crystal & space group & case & method & remark & result & experiment \\
\hline
Fe$_5$RhNi$_2$ & I4/mmm, #139 & on the lattice of Fe5RhPt2 & PBEsol & - & mean nearest-neighbour distance 2.612 Å; mean Ni-site bond distance (CN = 12) 2.622 Å & - \\
In$_3$GaSe$_3$S & Cm, #8 & +1% biaxial strain in the (100) plane & HSE06+D3 & - & longest Se bond length in the first coordination shell 2.660 Å; ε$_{zz}$ (z normal to the (100) plane) -0.693 % & - \\
HfTi$_2$Zn$_2$Al$_2$ & C2/m, #12 & +2.25% biaxial strain in the (001) plane, other dimensions held & PET-MAD-S 1.6 (machine-learned potential) & - & E$_{strain}$ 12.01 meV/atom; ⟨σ$_∥$⟩ (tension positive) 5.056 GPa & - \\
TiWPt2Al4 & Pmm2 & -3% biaxial strain in the (001) plane & rMS-RPBEl & - & N(E) within ~0.2 eV of E$_F$ 0.506 states/eV per atom & - \\
Cd$_3$HgSSe$_3$ & Pm, #6 & - & M06-HF & - & calculated energy gap 6.02 eV & - \\
AgCuCd$_4$ & C2/m, #12 & on the lattice of AgCuZn4 & HSE06 & - & calculated energy gap 0.00 eV & - \\
MnFe2Si & Fm-3m & +2% biaxial strain in the (001) plane, other dimensions held & PBEsol & - & net magnetization 0.75 μB per atom & unstrained MnFe2Si (L2_1, Fm-3m): saturation moment per atom = 0.583 μB \\
Na$_2$BaSrB$_2$O$_6$ & C2/m, #12 & C2/m order with 60% unlike pairs & AM05 & doubtful: it includes the strain energy of another functional's geometry & energy relative to the ordered Cm structure -1.672 meV/atom & - \\